Simulation summary

1. monoclinic ZrO$_{2}$ (P2$_{1}$/c, monoclinic), F$_\text{O}$-Ge$_\text{Zr}$ associate, most stable geometry for each charge state: HSE06 hybrid DFT (remark: not checked against measurements) change in formation energy at a hydrostatic volume change of -1.5% (charge -1, Fermi level at the valence band top) 153 meV, change in formation energy at a hydrostatic volume change of +1.5% (charge -1, Fermi level at the valence band top) -137 meV, change in formation energy at -2% biaxial strain in the (001) plane (charge -1, Fermi level at the valence band top) 210 meV, change in formation energy at +2% biaxial strain in the (001) plane (charge -1, Fermi level at the valence band top) -224 meV, change in formation energy at -1% strain under uniaxial stress along [100] (charge -1, Fermi level at the valence band top) 75 meV, change in formation energy at +1% strain under uniaxial stress along [100] (charge -1, Fermi level at the valence band top) -78 meV
2. HfZrO$_{4}$ (Pc, monoclinic), Ga$_\text{Hf}$-H$_\text{i}$ associate, ordered phase of the alloy, minimum-energy defect configuration at each q: HSE06 hybrid DFT (remark: not checked against measurements) change in formation energy at a hydrostatic volume change of -1.5% (charge -2, Fermi level at the valence band top) 62 meV, change in formation energy at a hydrostatic volume change of +1.5% (charge -2, Fermi level at the valence band top) -63 meV, change in formation energy at -2% biaxial strain in the (001) plane (charge -2, Fermi level at the valence band top) 20 meV, change in formation energy at +2% biaxial strain in the (001) plane (charge -2, Fermi level at the valence band top) -146 meV, change in formation energy at -1% strain under uniaxial stress along [100] (charge -2, Fermi level at the valence band top) -38 meV, change in formation energy at +1% strain under uniaxial stress along [100] (charge -2, Fermi level at the valence band top) 22 meV
3. 4H-SiC, As$_\text{Si}$-Sc$_\text{Si}$ associate, most stable geometry for each charge state: HSE06 hybrid DFT (remark: not checked against measurements) change in formation energy at a hydrostatic volume change of -1.5% (charge 0) 254 meV, change in formation energy at a hydrostatic volume change of +1.5% (charge 0) -249 meV, change in formation energy at -2% biaxial strain in the (001) plane (charge 0) 697 meV, change in formation energy at +2% biaxial strain in the (001) plane (charge 0) -714 meV, change in formation energy at -1% strain under uniaxial stress along [100] in the most favourable orientation (charge 0) 136 meV, change in formation energy at +1% strain under uniaxial stress along [100] in the most favourable orientation (charge 0) -144 meV
4. anatase TiO$_{2}$ (I4$_{1}$/amd, tetragonal), N$_\text{O}$-Y$_\text{Ti}$ associate, most stable geometry for each charge state: HSE06 hybrid DFT (remark: the pair may not be bound; not checked against measurements) change in formation energy at a hydrostatic volume change of -1.5% (charge -2, Fermi level at the valence band top) 358 meV, change in formation energy at -2% biaxial strain in the (001) plane (charge -2, Fermi level at the valence band top) 568 meV, change in formation energy at -1% strain under uniaxial stress along [100] in the most favourable orientation (charge -2, Fermi level at the valence band top) 103 meV
5. C (Fd$\bar{3}$m, cubic), Al$_\text{C}$-Si$_\text{C}$ associate, most stable geometry for each charge state: HSE06 hybrid DFT (remark: the pair may not be bound) change in formation energy at a hydrostatic volume change of -1.5% (charge -1, Fermi level at the valence band top) 858 meV, change in formation energy at a hydrostatic volume change of +1.5% (charge -1, Fermi level at the valence band top) -842 meV, change in formation energy at -2% biaxial strain in the (001) plane in the most favourable orientation (charge -1, Fermi level at the valence band top) 1862 meV, change in formation energy at +2% biaxial strain in the (001) plane in the most favourable orientation (charge -1, Fermi level at the valence band top) -2230 meV, change in formation energy at -1% strain under uniaxial stress along [110] in the most favourable orientation (charge -1, Fermi level at the valence band top) 410 meV, change in formation energy at +1% strain under uniaxial stress along [110] in the most favourable orientation (charge -1, Fermi level at the valence band top) -586 meV
6. monoclinic HfO$_{2}$ (P2$_{1}$/c, monoclinic), Sc$_\text{Hf}$-W$_\text{Hf}$ associate, most stable geometry for each charge state: HSE06 hybrid DFT (remark: not checked against measurements) change in formation energy at a hydrostatic volume change of -1.5% (charge +1, Fermi level at the valence band top) -120 meV, change in formation energy at a hydrostatic volume change of +1.5% (charge +1, Fermi level at the valence band top) 94 meV, change in formation energy at -2% biaxial strain in the (001) plane (charge +1, Fermi level at the valence band top) -340 meV, change in formation energy at +2% biaxial strain in the (001) plane (charge +1, Fermi level at the valence band top) 190 meV, change in formation energy at -1% strain under uniaxial stress along [100] (charge +1, Fermi level at the valence band top) -66 meV, change in formation energy at +1% strain under uniaxial stress along [100] (charge +1, Fermi level at the valence band top) 63 meV
7. cubic Sc$_{2}$O$_{3}$ (Ia$\bar{3}$, cubic), Zr$_\text{Sc}$-V$_\text{O}$ associate, most stable geometry for each charge state: HSE06 hybrid DFT (remark: not checked against measurements) change in formation energy at a hydrostatic volume change of -1.5% (charge +1, Fermi level at the valence band top) 24 meV, change in formation energy at a hydrostatic volume change of +1.5% (charge +1, Fermi level at the valence band top) -28 meV, change in formation energy at -2% biaxial strain in the (001) plane in the most favourable orientation (charge +1, Fermi level at the valence band top) 67 meV, change in formation energy at +2% biaxial strain in the (001) plane in the most favourable orientation (charge +1, Fermi level at the valence band top) 13 meV, change in formation energy at -1% strain under uniaxial stress along [110] in the most favourable orientation (charge +1, Fermi level at the valence band top) 10 meV, change in formation energy at +1% strain under uniaxial stress along [110] in the most favourable orientation (charge +1, Fermi level at the valence band top) 2 meV
8. GaN, Mg$_\text{Ga}$-Zn$_\text{Ga}$ associate, most stable geometry for each charge state: HSE06 hybrid DFT (remark: not checked against measurements) change in formation energy at a hydrostatic volume change of -1.5% (charge 0) 92 meV, change in formation energy at a hydrostatic volume change of +1.5% (charge 0) -96 meV, change in formation energy at -2% biaxial strain in the (001) plane (charge 0) 140 meV, change in formation energy at +2% biaxial strain in the (001) plane (charge 0) -252 meV, change in formation energy at -1% strain under uniaxial stress along [100] in the most favourable orientation (charge 0) 3 meV, change in formation energy at +1% strain under uniaxial stress along [100] in the most favourable orientation (charge 0) -60 meV
9. Ge, Si$_\text{Ge}$-F$_\text{i}$ associate, most stable geometry for each charge state: HSE06 hybrid DFT change in formation energy at a hydrostatic volume change of -1.5% (charge +1, Fermi level at the valence band top) 104 meV, change in formation energy at a hydrostatic volume change of +1.5% (charge +1, Fermi level at the valence band top) -100 meV, change in formation energy at -2% biaxial strain in the (001) plane in the most favourable orientation (charge +1, Fermi level at the valence band top) 275 meV, change in formation energy at +2% biaxial strain in the (001) plane in the most favourable orientation (charge +1, Fermi level at the valence band top) 0 meV, change in formation energy at -1% strain under uniaxial stress along [110] in the most favourable orientation (charge +1, Fermi level at the valence band top) 71 meV, change in formation energy at +1% strain under uniaxial stress along [110] in the most favourable orientation (charge +1, Fermi level at the valence band top) -41 meV
10. ZnTe, V$_\text{Te}$ center, most stable geometry for each charge state: HSE06 hybrid DFT (remark: not checked against measurements) change in formation energy at a hydrostatic volume change of -1.5% (charge +2, Fermi level at the valence band top) 140 meV, change in formation energy at a hydrostatic volume change of +1.5% (charge +2, Fermi level at the valence band top) -141 meV, change in formation energy at -2% biaxial strain in the (001) plane in the most favourable orientation (charge +2, Fermi level at the valence band top) 268 meV, change in formation energy at +2% biaxial strain in the (001) plane in the most favourable orientation (charge +2, Fermi level at the valence band top) 0 meV, change in formation energy at -1% strain under uniaxial stress along [110] in the most favourable orientation (charge +2, Fermi level at the valence band top) 136 meV, change in formation energy at +1% strain under uniaxial stress along [110] in the most favourable orientation (charge +2, Fermi level at the valence band top) 4 meV